Simulation summary

At the r²SCAN+rVV10 level, NaSr6Ni8Ir2Zn3Si2 (P21/m) shows an elongation of the equilibrium morphology of 1.06, a flatness of the equilibrium crystal habit of 3.32, a proportion of the equilibrium particle surface occupied by the dominant facet type of 65 %, a Wulff-averaged surface energy of 0.64 J/m2, a ΔEf (5 nm particle) of -0.122 eV per atom and an equilibrium morphology sphericity of 0.70. According to r²SCAN+rVV10, In7AgBa2 (#115) has an elongation of the equilibrium morphology of 1.02, a flatness of the equilibrium crystal habit of 1, a Wulff-averaged surface energy of 0.74 J/m2, a ΔEf (5 nm particle) of -0.311 eV per atom and an equilibrium morphology sphericity of 0.95. According to r²SCAN+rVV10, Mg4Th2NaKP4N2 (#99) has an elongation of the equilibrium morphology of 1. According to r²SCAN+D4, TaMoTe4 (Pmma) has an elongation of the equilibrium morphology of 1.09, a proportion of the equilibrium particle surface occupied by the dominant facet type of 59 % and a Wulff-averaged surface energy of 0.35 J/m2. According to r²SCAN+rVV10, Zn4CuLaSr3Na2Si5 (#186) has an elongation of the equilibrium morphology of 1, a flatness of the equilibrium crystal habit of 3.99, a proportion of the equilibrium particle surface occupied by the dominant facet type of 67 %, a Wulff-averaged surface energy of 0.56 J/m2, a ΔEf (5 nm particle) of -0.299 eV per atom and an equilibrium morphology sphericity of 0.67. At the r2SCAN meta-GGA level, Pt3Ni2 (#2) shows an elongation of the equilibrium morphology of 1.02, a flatness of the equilibrium crystal habit of 1.01, a Wulff-averaged surface energy of 1.81 J/m2, a ΔEf (5 nm particle) of 0.117 eV per atom and an equilibrium morphology sphericity of 0.91. At the r2SCAN meta-GGA level, Lu4Te5 (#2) shows an elongation of the equilibrium morphology of 1.04, a flatness of the equilibrium crystal habit of 1.02, a proportion of the equilibrium particle surface occupied by the dominant facet type of 34 %, a Wulff-averaged surface energy of 0.42 J/m2, a ΔEf (5 nm particle) of -1.351 eV per atom and an equilibrium morphology sphericity of 0.82. According to r2SCAN meta-GGA, Fe6GeSb3 (#63) (remark: with most of the surface rearranged) has an elongation of the equilibrium morphology of 1, a flatness of the equilibrium crystal habit of 1.15, a proportion of the equilibrium particle surface occupied by the dominant facet type of 24 %, a Wulff-averaged surface energy of 0.82 J/m2, a ΔEf (5 nm particle) of 0.233 eV per atom and an equilibrium morphology sphericity of 0.95.